Within r2SCAN, Al2SiO [#122] (remark: without LO-TO splitting) is found to have a highest zone-center phonon of 465 cm⁻¹.

Sr2CaTe3 [Immm] (at 600 K) was studied in r2SCAN+rVV10, where its cubic forces at classical thermal displacements percent of harmonic equals 28, its four phonon percent of heat carrying phonons scattering equals 19 and its tunnelling percent of conductivity equals 7.

Within r2SCAN, antiperovskite Ca3PN [#62] is found to have an electronic permittivity of 6.68, an ionic permittivity of 14.9, a refractive index of 2.58, a birefringence of 0.033, a reflectance below the gap of 0.195 and an electronic polarisability of 16.3 Å³ per formula unit.

Within r2SCAN, HoCd3 [#63] is found to have a plasma energy of 4.8 eV, a root mean square Fermi speed of 0.69 ×10⁶ m/s, a states of both spins at Fermi level of 0.42 per eV per atom, an electron phonon coupling lambda of 0.35, a transport electron phonon coupling of 0.36 and a phonon energy below which half of the transport coupling lies of 9.2 meV.

Within r2SCAN+rVV10, AgSe3I [Pmna] (at 300 K) is found to have a frequency below which heat is carried (50%) of 18 cm-1 and a frequency below which heat is carried (90%) of 41 cm-1.

Conduction-band electrons in CaZn2Sb2 [#164] was studied in r2SCAN with spin–orbit coupling (remark: The undoped crystal's own electrons and holes change the coefficient by 10 μV/K or more up to 10¹⁹ per cm³ at 300 K, up to 10¹⁹ at 600 K and up to 10²⁰ at 900 K, and the second set's often at heavier doping and lower temperature too. Those values hang on the overlap, and on giving electrons and holes the same relaxation time. r2SCAN can close a real gap. HSE06 gives these bands a gap of 0.27 eV), where its Seebeck coefficient at 600 K (doping 1e+18 per cm³) equals -87 μV/K, its Seebeck coefficient at 600 K (doping 1e+19 per cm³) equals -124 μV/K, its Seebeck coefficient at 600 K (doping 1e+20 per cm³) equals -144 μV/K and its Seebeck coefficient at 600 K (doping 1e+21 per cm³) equals -54 μV/K.

Within HSE06, aluminum arsenide (AlAs) is found to have an electronic permittivity of 8.16, a refractive index of 2.86, a birefringence of 0.000, a reflectance below the gap of 0.232 and an electronic polarisability of 7.70 Å³ per formula unit. Experiment gives it an electronic permittivity of 8.16 (300 K) and a refractive index of 2.95 (at 850 nm).

Holes in Ba4HfO6 [#167] was studied in r2SCAN with spin–orbit coupling, where its Seebeck coefficient at 600 K (doping 1e+18 per cm³) equals 689 μV/K, its Seebeck coefficient at 600 K (doping 1e+19 per cm³) equals 492 μV/K, its Seebeck coefficient at 600 K (doping 1e+20 per cm³) equals 299 μV/K and its Seebeck coefficient at 600 K (doping 1e+21 per cm³) equals 138 μV/K.